Q: What does HSE give for H4MnO2Cl2 (No. 12) (+3% strain along [001], no Poisson relaxation) (remark: not the ground state)?
A: The net spin moment is 0.6 μ_B/atom.

Q: What does SOGGA give for CoPd2Ni4 (No. 160)?
A: The net spin moment is 0.7 μ_B/atom.

Q: What does HSE give for Cr2Pd3Pt5 (No. 6) (magnetic ordering: ferromagnetic) (remark: doubtful: the cell isn't fully relaxed)?
A: The net spin moment is 0.6 μ_B/atom.

Q: What does r²SCAN give for RhCo4Ga5 (No. 123) (ε_[001] = -1%, uniaxial)?
A: The net spin moment is 0.2 μ_B/atom.

Q: What does HSE give for Ruddlesden–Popper Sr3Ru2O7 (No. 139) (ε_biax = +1% in the (110) plane)?
A: The net spin moment is 0.3 μ_B/atom.

Q: What does HSE give for Ta2CrGe3C6 (No. 156) (cell parameters taken from Ta2TiGe3C6)?
A: The net spin moment is 0.2 μ_B/atom.

Task: estimate the GGA-PBEsol result for Fe3PtNi4 (No. 47) (ε_[100] = +1%, uniaxial).
Answer: net spin moment 1.4 μ_B/atom

Task: estimate the HSE result for LuMn4Cu3O12 (No. 204) (remark: doubtful).
Answer: net spin moment 0.5 μ_B/atom

Q: What does MGGAC give for CrCd3Te4 (No. 215)?
A: The net spin moment is 0.5 μ_B/atom.

Task: estimate the r2SCAN-L result for Cu2MnGa (Fm-3m).
Answer: net spin moment 0.9 μ_B/atom

Q: What does vdW-DF2 give for Ti3Cr2C2N3 (No. 107) (under 8 GPa pressure)?
A: The net spin moment is 0.4 μ_B/atom.

Task: estimate the HSE result for TlCrF6 (R-3) (-0.75% biaxial strain in the (0001) plane).
Answer: net spin moment 0.4 μ_B/atom

Task: estimate the GGA-PBEsol result for FePd8 (No. 139) (collinear AFM, moments changing sign from one (110) plane to the next).
Answer: net spin moment 0.0 μ_B/atom

Task: estimate the GGA-PBEsol result for Rh6NiPt (Cmmm).
Answer: net spin moment 0.1 μ_B/atom

Task: estimate the LDA result for Fe7Al (No. 139) (ε_biax = +3.6% in the (001) plane).
Answer: net spin moment 1.6 μ_B/atom

Q: What does GAM give for ordered Hf0.5Zr0.5Fe2 (No. 216) (ε_[001] = -1%, uniaxial)?
A: The net spin moment is 1.2 μ_B/atom.